r2SCAN meta-GGA gives Ca2LaBiO6 (#12) (on the lattice of Ca2LaNbO6) (remark: without LO-TO splitting) a highest phonon wavenumber at q = 0 (without LO–TO splitting) of 693 cm^-1. rVV10 predicts that MgGa2Se4 (magnesium gallium selenide) (#166) (on the lattice of MgAl2Se4) (remark: without LO-TO splitting) has a highest phonon wavenumber at q = 0 (without LO–TO splitting) of 300 cm^-1. AM05 predicts that PdCuZn2 (#123) (remark: without LO-TO splitting) has a highest phonon wavenumber at q = 0 (without LO–TO splitting) of 225 cm^-1. DFT (PBEsol) predicts that Li2ZnSiS2Se2 (#5) (remark: without LO-TO splitting) has a highest phonon wavenumber at q = 0 (without LO–TO splitting) of 508 cm^-1. r2SCAN meta-GGA predicts that antiperovskite tetramanganese nitride (#221) (at 6 GPa) (remark: without LO-TO splitting) has a highest phonon wavenumber at q = 0 (without LO–TO splitting) of 577 cm^-1. DFT (PBEsol) predicts that LiVOsGe (#216) (remark: without LO-TO splitting) has a highest phonon wavenumber at q = 0 (without LO–TO splitting) of 458 cm^-1. PET-OMAD-S (machine-learned potential) gives SrYScTe4 (#10) (+0.8% biaxial strain in the (001) plane) (remark: without LO-TO splitting) a highest phonon wavenumber at q = 0 (without LO–TO splitting) of 216 cm^-1. DFT (PBEsol) gives marcasite-type osmium diantimonide (remark: without LO-TO splitting) a highest phonon wavenumber at q = 0 (without LO–TO splitting) of 234 cm^-1. HSE06 hybrid DFT gives CsNaOsO4 (#82) (remark: without LO-TO splitting) a highest phonon wavenumber at q = 0 (without LO–TO splitting) of 930 cm^-1. DFT (PBEsol) predicts that AgIn5 (#189) (remark: without LO-TO splitting) has a highest phonon wavenumber at q = 0 (without LO–TO splitting) of 119 cm^-1. r2SCAN meta-GGA predicts that Ca2Cd3Se4Te (#8) (+0.75% uniaxial strain along [100]) (remark: without LO-TO splitting) has a highest phonon wavenumber at q = 0 (without LO–TO splitting) of 202 cm^-1. PET-OMAD-S (machine-learned potential) gives ZrAuZn2 (#123) (remark: without LO-TO splitting) a highest phonon wavenumber at q = 0 (without LO–TO splitting) of 219 cm^-1. r2SCAN meta-GGA predicts that HfZrRu2Bi2 (#115) (remark: without LO-TO splitting) has a highest phonon wavenumber at q = 0 (without LO–TO splitting) of 190 cm^-1. r2SCAN meta-GGA gives IrSbP (#14) (+3% biaxial strain in the (001) plane, other dimensions held) (remark: without LO-TO splitting) a highest phonon wavenumber at q = 0 (without LO–TO splitting) of 421 cm^-1. HSE06 hybrid DFT gives HfTi2Sn (Pmmm) (remark: without LO-TO splitting) a highest phonon wavenumber at q = 0 (without LO–TO splitting) of 225 cm^-1. DFT (PBEsol) gives Cs2CdGeCl6 (Fm-3m) (remark: without LO-TO splitting) a highest phonon wavenumber at q = 0 (without LO–TO splitting) of 267 cm^-1. r2SCAN meta-GGA predicts that Sr2ZrNbO6 (#6) (on the lattice of Sr2ZrTiO6) (remark: without LO-TO splitting) has a highest phonon wavenumber at q = 0 (without LO–TO splitting) of 771 cm^-1. MACE-MPA-0 (machine-learned potential) gives La2PdZnAs2O2 (#115) (+1.6% biaxial strain in the (110) plane) (remark: without LO-TO splitting) a highest phonon wavenumber at q = 0 (without LO–TO splitting) of 408 cm^-1. DFT (PBEsol) predicts that In5NP3As (#44) (remark: without LO-TO splitting) has a highest phonon wavenumber at q = 0 (without LO–TO splitting) of 389 cm^-1. rVV10 predicts that VF5 (P4/n) (at 3 GPa) (remark: without LO-TO splitting) has a highest phonon wavenumber at q = 0 (without LO–TO splitting) of 742 cm^-1. PET-OMat-S (machine-learned potential) predicts that Ti4CdC2P (#187) (remark: without LO-TO splitting) has a highest phonon wavenumber at q = 0 (without LO–TO splitting) of 593 cm^-1. r2SCAN meta-GGA predicts that Na3MoO3F3 (#146) (-4.5% biaxial strain in the (0001) plane) (remark: without LO-TO splitting) has a highest phonon wavenumber at q = 0 (without LO–TO splitting) of 939 cm^-1. DFT (PBEsol) predicts that Ga7PAs6 (#160) (remark: without LO-TO splitting) has a highest phonon wavenumber at q = 0 (without LO–TO splitting) of 359 cm^-1. r²SCAN+D3(BJ) predicts that β-gallium(II) sulfide (#194) (started as P63/mmc) (remark: without LO-TO splitting) has a highest phonon wavenumber at q = 0 (without LO–TO splitting) of 370 cm^-1. Measurements on it find a highest zone-centre phonon of 360.7 cm⁻¹ (β, 298 K, A1g mode, Raman). r2SCAN meta-GGA predicts that Ca3Ga3Ge2SbO14 (#150) (on the lattice of Sr3Ga3Ge2SbO14) (remark: without LO-TO splitting) has a highest phonon wavenumber at q = 0 (without LO–TO splitting) of 801 cm^-1. DFT (PBEsol) gives Ba3CdN2O (P4/mmm) (on the lattice of Ba3CoN2O) (remark: without LO-TO splitting) a highest phonon wavenumber at q = 0 (without LO–TO splitting) of 635 cm^-1. DFT (PBEsol) predicts that BeCdSe2 (#8) (-0.75% biaxial strain in the (010) plane) (remark: without LO-TO splitting) has a highest phonon wavenumber at q = 0 (without LO–TO splitting) of 510 cm^-1. PET-OMAD-S (machine-learned potential) gives Zr4GaSnC2 (#187) (remark: without LO-TO splitting) a highest phonon wavenumber at q = 0 (without LO–TO splitting) of 576 cm^-1. r2SCAN meta-GGA gives Co3Si (#221) (+1.5% biaxial strain in the (111) plane) (remark: doubtful: the run may have ended in a false, metastable or unconverged electronic or spin state; without LO-TO splitting) a highest phonon wavenumber at q = 0 (without LO–TO splitting) of 346 cm^-1. PET-OMAD-S (machine-learned potential) predicts that Sc3Bi2 (R-3m) (remark: without LO-TO splitting) has a highest phonon wavenumber at q = 0 (without LO–TO splitting) of 256 cm^-1. DFT (PBEsol) gives Ta4AlC2As (#187) (remark: without LO-TO splitting) a highest phonon wavenumber at q = 0 (without LO–TO splitting) of 667 cm^-1. DFT (PBEsol) predicts that Na3SeF (Pm-3m) (remark: without LO-TO splitting) has a highest phonon wavenumber at q = 0 (without LO–TO splitting) of 323 cm^-1.